Calculated properties

[DD-PBE0 on HSE06 geometries] monoclinic ZrO2 (P21/c, no. 14), N_O–Mg_Zr center, charge 0, spin 1/2, on the O site with 3 Zr at a mean 2.09 Å, about C1 symmetry, nucleus: Zr with 7 O at 2.06 to 2.28 Å, 3.02 Å from the atom with the most spin (remark: the isotropic part is numerically unsure by about 3 MHz; the isotropic part lacks core polarization): a_iso(⁹¹Zr) = -15.1 MHz